Computed values

orthorhombic Ba3SnS (Pnma), (100) slab by r2SCAN+rVV10 -> surface energy 0.53 J/m²
monoclinic Mg4InGa3Sb4Se4 (Pm), donors: 5, acceptors: 5, bias: 0.3 by HSE06 with spin-orbit coupling -> calculated excess of its least direct gap over that gap 0.03 eV, density-of-states mass of the n side's electrons 0.30 mₑ
triclinic Sr4GeSiB4O14 (P1) by DFT-r2SCAN -> energy of formation -2.90 eV per atom
tetragonal BeGa2O4 (I-42d) by HSEsol -> energy of formation -2.26 eV per atom
IrSi3As3 (P1) by DFT-r2SCAN -> density 6.38 g/cm³, cohesive energy 4.48 eV/atom
orthorhombic ThPt (Cmcm) by DFT-r2SCAN -> net moment 0.00 μB per atom
hexagonal vanadium monoxide (P63/mmc) by r2SCAN+U -> largest atomic moment 2.11 μB, magnetisation 0.00 T, lead of parallel spins over the best other order -508 meV per magnetic atom
orthorhombic ordered Ge0.2Si0.8 (Pnma) by HSE06+D3 -> calculated least direct gap 1.17 eV, calculated band gap with spin-orbit coupling 0.95 eV, density 3.07 g/cm³, energy above competing phases 7 meV/atom [experiment: Ge0.2Si0.8 (alloy, amorphous): optical gap = 1.62 eV (film, hydrogenated (a-Si1-xGex:H), glow discharge)]
rhombohedral Na4Sn2Sb2IBr (R3m), temperature: 600, bands: hse06, carriers: electrons, doping: 19 by strained cells' stresses (r2SCAN+rVV10) -> longitudinal modulus, as AMSET was given it 44 GPa
monoclinic Li2Ba6AgRe3N12 (P21/m) by Meep, on r2SCAN with the gap of HSE06 -> wire-grid extinction ratio at 193 nm 50.8 dB
rhombohedral Pd3Te4 (R-3m) by r2SCAN+rVV10 -> energy of formation -0.33 eV per atom
rhombohedral ZnNi2SeO6 (R-3) by r2SCAN+U -> volume 10.3 Å³ per atom
rhombohedral manganese(III) fluoride (R-3c) by DFT-r2SCAN -> energy of formation -2.84 eV per atom [experiment: MnF3 (C2/c): formation enthalpy = -1071 kJ/mol, or -2.775 eV/atom (298.15 K)]
hexagonal ordered In0.875Ga0.125Se (P63mc) by DFT-HSE06 -> calculated band gap 1.32 eV
cubic ZnSc7N8 (Fm-3m) by DFT-r2SCAN (remark: the magnetic order is undecided) -> net moment 0.05 μB per atom
orthorhombic PbPt3O6 (Cmmm) by DFT-r2SCAN -> volume 12.5 Å³ per atom